DFT results

Compound, Case, Functional, Kinetic energy of the SiF3 along the normal (at 264.44 fs) [eV]
initially clean Si(100)-p(2×2) (asymmetric dimers) with 13.5 F/nm² added, "recoil ejection of SiF3 from the surface, 1.18 nm² cell, 0 K, one simulation of a 4.865 eV kick along the outward normal to the whole SiF3 unit, which is anchored by 1 Si-Si bond and whose Si sits 1.24 Å below the top atom", r²SCAN molecular dynamics, 0.24